r2SCAN gives the (0001) surface of BaMgPt2O6 (P-31m) a specific surface energy of 0.68 J/m2.

isotropic Eliashberg theory in r2SCAN predicts that VMo2C2 (R-3m) has a superconducting critical temperature T$_c$ from the isotropic Eliashberg equations of 6.5 K.

r2SCAN+rVV10 gives NaBi3Se5 (C2/m) (remark: without LO-TO splitting) a highest-frequency Γ mode without LO–TO splitting of 242 cm⁻¹.

PBEsol, from the optical spectrum predicts that TaNb2N4 (P4/mmm) (wavelength: 633, thickness: 10) has a Drude plasma frequency of 7.28 eV.

r2SCAN+rVV10 gives Cs$_2$MgCd$_2$Te$_4$ (Pnma) a bulk modulus B$_0$ of 20 GPa.

r2SCAN predicts that Fe2AlS4 (Fd-3m) (remark: the magnetic order is undecided) has a net spin moment of 0.00 μB per atom.

HSE06 predicts that Al$_4$Si$_3$O$_{12}$ (I$\bar{4}$3d) has a volume of 22.1 Å^3/atom.

r2SCANh predicts that β-tantalum oxynitride (P2$_1$/c) has a theoretical electronic band gap of 3.07 eV. When it is measured, the band gap is 2.4 eV (powder, metal-loaded photocatalyst).

r2SCAN predicts that tricopper arsenide (P6$_3$/mmc) has a heat of formation of 0.06 eV per atom. As measured, Cu3As (phase not stated) has a formation enthalpy of -2.8 kcal/mol (298 K).

r2SCAN gives ScHTe (P$\bar{6}$m2) (carriers: holes, per-atom: 0.1) a r2SCAN-calculated critical temperature for superconductivity at a hole doping level of 0.1 per atom of 14.2 K, a superconducting T$_c$ from an anisotropic r2SCAN calculation at a hole concentration of 0.1 per atom of 14.6 K, a r2SCAN electron-phonon coupling constant λ at a doping of 0.1 holes per atom of 0.88 and an ω$_{log}$ (r2SCAN, 0.1 holes/atom) of 23.6 meV.

r2SCAN+rVV10 gives Zr$_3$TiO$_8$ (P2$_1$/c) a shear modulus of 81 GPa.

strained cells' levels (r2SCAN, without spin-orbit coupling) gives SnGe4Te5 (R3m) (temperature: 600, bands: hse06, carriers: holes, doping: 19) a hole deformation potential of 4.1 eV.